Within DFT (LDA), Ta<sub>5</sub>WC<sub>6</sub> [Cmmm] (-1.5% [001] uniaxial strain) is found to have a near-Fermi-level density of states (DOS, window half-width ≈ 0.4 eV) of 0.346 states/eV per atom.
ZrHfO<sub>4</sub> [P-4m2] (+2% (001) biaxial strain) was studied in HSE06@PBE, where its calculated bandgap energy equals 5.89 eV.